Task: estimate the HSE06 result for interstitial Mo in monoclinic HfO2 (space group P21/c) (net spin 1 μB at charge -1 and 0 μB at charge -2) (remark: such values missed their lab check).
Answer: relaxation energy (charge -1, from the geometry of charge -2) 0.92 eV, Huang Rhys factor (charge -1, from the geometry of charge -2) 37, effective phonon energy (charge -1, along the -1/-2 configuration coordinate) 19 meV, relaxation energy (charge -2, from the geometry of charge -1) 0.82 eV, Huang Rhys factor (charge -2, from the geometry of charge -1) 33 and effective phonon energy (charge -2, along the -1/-2 configuration coordinate) 18 meV

Q: What does HISS give for Ag in an interstitial position in beta-silicon nitride (space group P6₃/m, no. 176) (μ_tot(q = -1) = 0 μB, μ_tot(q = -2) = 1 μB) (remark: one charge is never the lowest (negative U); such values missed their lab check)?
A: The relaxation energy (charge -1, from the geometry of charge -2) is 1.62 eV.

Q: What does r²SCAN give for Ti on Ga's site in wurtzite GaN (space group P63mc) (net spin 0 μB at charge +1 and 1 μB at charge 0) (remark: one charge would lose its carrier to a band; from an extrapolated curve; such values missed their lab check)?
A: The relaxation energy (charge 0, from the geometry of charge +1) is 0.48 eV and the Huang Rhys factor (charge 0, from the geometry of charge +1) is 7.8.

Task: estimate the HSE06 result for a Te–vacancy defect pair (Te_Si–Va_Si) in Si (silicon) (μ_tot(q = 0) = 2 μB, μ_tot(q = -1) = 1 μB) (remark: the spin is unsure; such values missed their lab check).
Answer: relaxation energy (charge 0, from the geometry of charge -1) 0.19 eV, Huang Rhys factor (charge 0, from the geometry of charge -1) 11, effective phonon energy (charge 0, along the 0/-1 configuration coordinate) 17 meV, relaxation energy (charge -1, from the geometry of charge 0) 0.17 eV, Huang Rhys factor (charge -1, from the geometry of charge 0) 11 and effective phonon energy (charge -1, along the 0/-1 configuration coordinate) 16 meV

Task: estimate the HISS result for a Be dopant on a Si site in α-quartz silica (space group P3₂21, no. 154) (μ_tot(q = -1) = 1 μB, μ_tot(q = -2) = 0 μB) (remark: such values missed their lab check).
Answer: relaxation energy (charge -1, from the geometry of charge -2) 1.28 eV, Huang Rhys factor (charge -1, from the geometry of charge -2) 30, effective phonon energy (charge -1, along the -1/-2 configuration coordinate) 34 meV, relaxation energy (charge -2, from the geometry of charge -1) 1.90 eV, Huang Rhys factor (charge -2, from the geometry of charge -1) 42 and effective phonon energy (charge -2, along the -1/-2 configuration coordinate) 40 meV

Q: What does HISS give for a Cu dopant on a Si site in 4H-silicon carbide (Si_h site, net magnetic moment 1 μB when the charge is -2 and 0 μB when it is -3) (remark: such values missed their lab check)?
A: The relaxation energy (charge -2, from the geometry of charge -3) is 0.29 eV, the Huang Rhys factor (charge -2, from the geometry of charge -3) is 3.3, the effective phonon energy (charge -2, along the -2/-3 configuration coordinate) is 78 meV, the relaxation energy (charge -3, from the geometry of charge -2) is 0.29 eV, the Huang Rhys factor (charge -3, from the geometry of charge -2) is 3.3 and the effective phonon energy (charge -3, along the -2/-3 configuration coordinate) is 79 meV.